Computed values

monoclinic Al3 N4 Y1 in Cm, vanadium-for-Y substitution, chemically ordered alloy by r²SCAN -> distance between V and its nearest neighbor N in the 0 charge state 1.95 Å, off-center distance of the V dopant, charge state 0 0.05 Å
orthorhombic C1 N4 Si2 in Aea2, vanadium-for-C substitution by r²SCAN -> distance between V and its nearest neighbor N in the -2 charge state 1.74 Å, off-center distance of the V dopant, charge state -2 1.18 Å, distance between V and its nearest neighbor N in the -3 charge state 1.71 Å, off-center distance of the V dopant, charge state -3 1.30 Å